DFT results

tetragonal NbW4Mo5 in No. 123, +1% axial strain in the [001] direction by SCAN+rVV10 → calculated energy band gap 0.0 eV
hexagonal BaHSeI in No. 186 by DFT (r2SCAN) → calculated energy band gap 3.7 eV
tetragonal DyPtSb in No. 119 by rMS-RPBEl → calculated energy band gap 0.0 eV
monoclinic Ti2SnPtS8 in No. 10 by HSE06+D3(BJ) → calculated energy band gap 0.6 eV
Pd2NiPtGe2 in P-4m2 by SCAN → calculated energy band gap 0.0 eV
IrB in Cmcm, -1.5% biaxial strain in the (010) plane by hybrid DFT (HSE06) → calculated energy band gap 0.0 eV
Rh4InAl3 in P4/mmm, -1% biaxial strain in the (001) plane by DFT-PBEsol → calculated energy band gap 0.0 eV
triclinic ordered ZnTe0.4S0.2Se0.4 in No. 1, ordering with P1 symmetry, 39% of pairs unlike by AK13 → calculated energy band gap 2.3 eV
tetragonal RhIn3 in No. 136, at a pressure of 4 GPa by TASK → calculated energy band gap 0.0 eV
orthorhombic ordered Rb0.5Na0.5Mg0.5Cd0.5Bi in No. 25 by SCAN+rVV10 → calculated energy band gap 0.0 eV
monoclinic Ca4H6BrCl in No. 12, [010] axis strained by +3%, remaining dimensions unchanged by B3PW91 → calculated energy band gap 3.0 eV
InAl11O17 in P63/mmc, +1% biaxial strain in the (10-10) plane by hybrid DFT (HSE06) → calculated energy band gap 4.8 eV
palmierite-type Ba3Nb2O8, at a pressure of 1.5 GPa by mBJ → calculated energy band gap 5.8 eV
monoclinic SrBi2O4 in No. 12, at a pressure of 2 GPa by r2SCAN+rVV10 → calculated energy band gap 2.9 eV
orthorhombic tridymite (SiO2) in C2221, +2.4% biaxial strain in the (010) plane, other dimensions held by hybrid DFT (HSE06) → calculated energy band gap 7.3 eV [measured: unstrained SiO2 (amorphous, fused silica): band gap 9.0 eV (298 K)]
monoclinic MgMn2Cl6 in No. 12 by PBEsol+DMFT (remark: not the ground state) → calculated energy band gap 5.6 eV
triclinic InSeO3H in No. 2, lattice fixed to that of InSeO3F by B1WC → calculated energy band gap 3.6 eV
triclinic C5H4N2O3Se2 in No. 2 by r2SCAN+D3(BJ) → calculated energy band gap 2.3 eV
Ra2LaOsO6 in Fm-3m, +1% biaxial strain in the (001) plane by DFT-PBEsol → calculated energy band gap 0.0 eV
HfTi2GeO8 in Cmmm by DD-PBE0 → calculated energy band gap 3.3 eV
monoclinic Fr3YLu2S6 in No. 12 by hybrid DFT (HSE06) → calculated energy band gap 3.0 eV
rhombohedral MnCo4Te6 in No. 148, under biaxial strain of -3% in the (0001) plane by DFT (r2SCAN) (remark: not the ground state) → calculated energy band gap 0.0 eV
triclinic Pb4H6Cl10Si4 in No. 2 by DFT (LDA) → calculated energy band gap 2.1 eV
trigonal Ti3S2Se2Te2 in No. 156 by HSE06+D3(BJ) → calculated energy band gap 0.0 eV
cubic ordered Cd0.5Zn0.5Pd in No. 225 by SCAN → calculated energy band gap 0.0 eV
orthorhombic Mn5Pt in No. 65, +3.38% [001]/[100] shear strain by mTASK → calculated energy band gap 0.0 eV
CsMg2Cd2As3 in P4mm by DD-RSH-CAM → calculated energy band gap 1.7 eV
trigonal FeSb2O6 in No. 162, ordering with P-31m symmetry, 33% of pairs unlike by DFT-PBEsol → calculated energy band gap 0.0 eV
triclinic ordered AgSn0.5Si0.5Te2 in No. 1, +4.5% axial strain in the [010] direction by DFT (r2SCAN) → calculated energy band gap 0.4 eV
orthorhombic FePd3Ni2 in No. 65 by DFT-PBEsol → calculated energy band gap 0.0 eV
FeTeCl7 in P1 by DFT (LDA) → calculated energy band gap 1.0 eV
rhombohedral Ti5Al2C2N in No. 166 by DFT (LDA) → calculated energy band gap 0.0 eV